With DFT-HSE06, we obtain for strontium dicarbide (P42/mmc, No. 131) a calculated E_g of 2.58 eV.